Simulation summary

formula; space group; experiment; theory; remark; energy of formation [eV/atom]
Y2Ge2O5; P-3m1, #164; -; rev-vdW-DF2; -; -2.33
IrNi3Si8; P4/mmm, #123; -; SevenNet-l3i5 (machine-learned potential); doubtful: it relaxed to a cell whose proportions differ from the given one's by over 8%; -0.41
boron antimonide; P63mc, #186; -; DFT (PBEsol); -; 0.35
KLaNb2O6; P4/mmm, #123; -; r2SCAN meta-GGA; -; -2.99
Na5Sr2Bi3; I4/mmm; -; PET-OMat-S (machine-learned potential); -; -0.49
MnFeNi2; P4mm, #99; -; DFT (PBE); -; 0.04
Ni3Cu3In2; R-3m, #166; -; revPBE; doubtful: it includes the strain energy of another functional's geometry; 0.01
Hf9MoCr3Mn; P63/mmc, #194; -; DFT (PBE); -; -0.01
Hf2VSnSe8; P-3m1, #164; -; PBE+D3(BJ); -; -0.88
Na2CrMnO4; C2/c, #15; -; PBE+U; -; -2.11
SnWO5; Pmn21, #31; -; DFT (PBEsol); doubtful: it includes the strain energy of another functional's geometry; -1.83
LiAg3; P63/mmc, #194; -; optB86b-vdW; doubtful: it includes the strain energy of another functional's geometry; -0.13
PbRuSe4; Cmmm; -; DFT (PBE); -; 0.06
GaInAsSb; R3m, #160; -; PET-OMat-S (machine-learned potential); -; -0.20
LiNiO6Cl; P312, #149; -; DFT (PBE); doubtful; -0.24
beta-mercuric sulfide; -; formation enthalpy = -53.6 kJ/mol (metacinnabar, 298 K); DFT (PBEsol); -; -0.19